Calculated properties

hexagonal LaNiLi (P-62m), under uniaxial strain of -3.6% in the [0001] direction | PET-MAD-S 1.6 (machine-learned potential) | atomic volume 20 Å³/atom